Calculated properties

When the bond-breaking step N2O* → N2* + oxygen adatom on rhodium (111) with a preadsorbed CH2CHCH2 density of 3.0 nm⁻² (surface cell area 1.01 nm²) is calculated with optB88-vdW//rev-vdW-DF2 (remark: not checked against measurements), the ΔE_rxn (species adsorbed separately) is -2.37 eV.

When the surface reaction CH3OH* → CH2OH* + H* over Ir(111) in the presence of 1.9 adsorbed acac groups per nm² (1.61 nm² cell, acac: acetylacetonate) is calculated with optB88-vdW//rev-vdW-DF2 (remark: not checked against measurements), the ΔE_rxn (species adsorbed separately) is -0.08 eV.